According to DFT-HSE06, the (100) surface of Ca1 O8 V2 Zr1 (I-4m2, No. 119) (10.5 Å film) has a surface formation energy of 0.43 J/m2. According to r²SCAN+SOC, the (11-20) surface of As1 Cd1 In1 S1 (R3m, No. 160) (10.6 Å film) (remark: doubtful: it includes the strain energy of another functional's geometry) has a surface formation energy of 0.50 J/m2.